Calculated properties

r²SCAN run on N3Ta2 [Cmcm, No. 63] finished: volume per atom = 12.2 Å^3/atom
r2SCAN+rVV10 run on BiSbSc2 [R-3m, No. 166] finished: volume per atom = 25.9 Å^3/atom
r2SCAN+rVV10 run on SrCa2Pb4S7 [I4/mmm] finished: volume per atom = 25.6 Å^3/atom
r²SCAN run on S3ScSi [R-3, No. 148] finished: volume per atom = 22.1 Å^3/atom